crystal	symmetry	case	functional	remark	result
trigonal SrRu₂O₆	P3̄1m, no. 162	-1.5% biaxial strain in the (0001) plane	LDA	-	lowest optical phonon at the zone centre (negative if imaginary) 103.2 cm⁻¹
MgLa3N	Pm-3m	-	MACE-MPA-0 (machine-learned potential)	-	bulk modulus 48 GPa
orthorhombic TaMo	Cmme, no. 67	-	PET-OMat-S (machine-learned potential)	-	volume 17 Å³ per atom
scheelite-type BaWO4	I41/a	+1.2% shear strain between [110] and [001]	PET-OMat-S (machine-learned potential)	-	energy relative to the unstrained cell 0.198 meV/atom; shear stress 0.289 GPa
monoclinic CsRbAl₂S₄	C2, no. 5	-	r2SCAN	without LO-TO splitting	highest zone-center phonon frequency 528 cm⁻¹
cubic LaPd₄Zn	F4̄3m, no. 216	-	BLYP	-	density of states within about 0.2 eV of the Fermi level 0.408 states/eV per atom
orthorhombic IrGe₂	Pnnm, no. 58	-	HSE06	-	lowest optical phonon at the zone centre (negative if imaginary) 67.25 cm⁻¹
hexagonal Al₅C₃N	P6₃mc, no. 186	+1% biaxial strain in the (0001) plane	PBEsol	-	energy relative to the unstrained cell 2.979 meV/atom; mean in-plane stress, positive in tension 4.133 GPa
chalcopyrite copper gallium telluride	I4̄2d, no. 122	+1.5% uniaxial strain along [001]	optB88-vdW	-	volume 29 Å³ per atom
tetragonal Zr₄PdLi	P4/mmm, no. 123	-	r2SCAN	without LO-TO splitting	highest zone-center phonon frequency 366 cm⁻¹
hexagonal ZrCuSn	P6₃mc, no. 186	-	r2SCAN	-	formation energy -0.4 eV per atom
tetragonal AlB₂N₃	I4̄m2, no. 119	+2.25% biaxial strain in the (110) plane, other dimensions held	r2SCAN	-	energy relative to the unstrained cell 15.88 meV/atom; mean in-plane stress, positive in tension 15.45 GPa
zinc-blende SiGe	-	+1% biaxial strain in the (110) plane	GFN1-xTB (tight binding)	-	volume 23 Å³ per atom
cubic TiPdZnAl	F4̄3m, no. 216	-	rev-vdW-DF2	-	calculated band gap 0.0 eV
tetragonal MnPb₂	I4/mcm, no. 140	-	MACE-MPA-0 (machine-learned potential)	without LO-TO splitting	highest zone-center phonon frequency 111 cm⁻¹
hexagonal-diamond germanium	P6₃/mmc, no. 194	+3% shear strain between [0001] and [11-20]	GFN1-xTB (tight binding)	-	energy relative to the unstrained cell 1.884 meV/atom; shear stress 0.824 GPa
rhombohedral Sb₄Se₃	R3̄m, no. 166	at 3 GPa	PET-OMat-S+D3(BJ) (machine-learned potential)	-	lowest optical phonon at the zone centre (negative if imaginary) 48.12 cm⁻¹
tetragonal FeCu₄S₄	I4̄2m, no. 121	at 3 GPa	HSE06	-	volume 17 Å³ per atom
trigonal Ba₂SH₂	P3̄m1, no. 164	at 8 GPa	r2SCAN	-	lowest optical phonon at the zone centre (negative if imaginary) 84.00 cm⁻¹; mean electronic relative permittivity 4.285; long-wavelength refractive index (mean over directions) 2.070; birefringence (extraordinary less ordinary index) 0.008
NbSi3C3Sn	Pm	-	HLE17	-	calculated band gap 0.0 eV
cubic Ba₂CdIn	Fm3̄m, no. 225	-	SCAN+rVV10	-	density of states within about 0.2 eV of the Fermi level 0.777 states/eV per atom; mean Fermi velocity 4.727 10⁵ m/s
trigonal Zn₄SSe₃	P3m1, no. 156	at 1.5 GPa	PET-OMat-S (machine-learned potential)	-	volume 22 Å³ per atom
CaCdSi	P4/nmm	-	r2SCAN	-	resistivity times mean free path, ρλ (along c) 99.32 10⁻¹⁶ Ω m²
β-silver aluminate	-	+2.4% shear strain between [001] and [010]	r2SCAN+D4	-	mean electronic relative permittivity 3.857; long-wavelength refractive index (mean over directions) 1.964